With r2SCAN+rVV10, we obtain for SrMgBi2 (I4/mmm) a mass per unit volume of 6.98 g cm⁻³, a decomposition energy ΔEd (compound minus competing phases) of 12 meV/atom, an atomization energy per atom of 2.94 eV per atom and a DOS(EF) of 0.20 per eV per atom.
Calculations on rhombohedral SiCNF3 (R3m) with r2SCAN+D4 yield a computed direct band gap of 7.49 eV.